Simulation summary

1. LaBiFeAlO6 [R3]: TPSS (remark: not the ground state) calculated band gap 0.00 eV
2. Ba$_2$Mg$_3$Al [R$\bar{3}$m]: r²SCAN calculated band gap 0.00 eV